Simulation summary

[DFT-r2SCAN] (130)-oriented AlCo10Ta10Ge9 surface (P-4), no spin: specific surface energy = 2.80 J m-2
[Meep, on PBEsol] NiWB (Cmcm), gap: HSE06, wavelength: 365, period: 100, width: 30, height: 150: extinction ratio of the wire grid at 365 nm = 36.7 dB, wire grid polarizer transmission (365 nm) = 66 %